According to BEEF-vdW on rescaled rev-vdW-DF2 geometries, N absorbed interstitially just under the (10-11) surface of Ru (energetically most favourable site up to 2.15 Å into the slab, at 1.5 N atoms per square nanometre) (remark: the same calculation in rev-vdW-DF2 missed its lab check on pure metals) has a reaction energy ΔE for NH₃(g) → absorbed N + 3/2 H₂(g) (ΔE < 0 exothermic) of 1.95 eV and an energy with respect to surface-adsorbed N of 2.01 eV.